{"formula": "ErMnNi4", "sg": "F-43m", "xc": "r2SCAN", "electric field gradient Vzz at Er [×10²¹ V/m²]": 0.00, "electric field gradient Vzz at Mn [×10²¹ V/m²]": 0.00, "electric field gradient Vzz at Ni [×10²¹ V/m²]": -2.39, "EFG asymmetry (Ni)": 0.00, "magnitude of the Ni quadrupole coupling constant [MHz]": 9.37, "highest zero-field quadrupole resonance frequency of the Ni nuclei [MHz]": 4.69}